triclinic Ca₃Fe₂O₁₂Re₂ (P1) was studied in r2SCAN+U, where its D_calc equals 5.83 g cm⁻³ and its decomposition energy (negative if stable) equals 29 meV per atom.
Dy2Pt2O7 (Fd-3m) was studied in PBE0, where its D_calc equals 10.53 g cm⁻³ and its decomposition energy (negative if stable) equals -150 meV per atom.
orthorhombic AsGeLa₂ (Cmcm) was studied in r2SCAN, where its D_calc equals 6.13 g cm⁻³, its decomposition energy (negative if stable) equals 19 meV per atom, its atomisation energy per atom equals 5.02 eV per atom and its Fermi-level density of states equals 0.42 per eV per atom.
rhombohedral F₆NiV (R3̄) was studied in r2SCAN+U, where its D_calc equals 3.87 g cm⁻³ and its decomposition energy (negative if stable) equals -20 meV per atom.